missing O atom with S added, near the boundary of amorphous HfO2 on amorphous In2O3, z = 1.0 Å into amorphous HfO2, with z = 0 at interface 1
functional: HISS
remark: one site in one model; the same calculation in HSE06 missed its lab check
transition level above valence band of amorphous In2O3 (+4/+2): 1.47 eV
transition level above valence band of amorphous In2O3 (+2/0): 2.24 eV